First-principles data

formula	symmetry	theory	remark	mixing enthalpy with respect to C2/m Ta$_2$ZnBr$_6$ and C2/m Ta$_2$ZnCl$_6$ [meV/atom]
Br$_5$ClTa$_2$Zn	No. 8	vdW-DF2	doubtful: it includes the strain energy of another functional's geometry	6.290